* orthorhombic InPO4 in C2221: HSE06+BSE lowest direct exciton binding energy 1.048 eV, BSE refractive index at 589 nm 1.721 [experiment: InPO4 (orthorhombic, Cmcm): refractive index = 1.623 (greatest principal value)]
* WNb2Mo5 in I4/mmm: DFT (r2SCAN) resistivity ρ at 300 K 4.8 μΩ·cm
* orthorhombic InAlB2P4 in Pmm2: HLE17 electron effective mass 0.29 m₀
* Ca4N2ClI in P-6m2, -1% uniaxial strain along [11-20]: DFT-LDA calculated direct band gap 2.357 eV